DFT-HSE06 predicts that HfGeO4 (Cmmm) has a ΔEf of -2.7 eV per atom.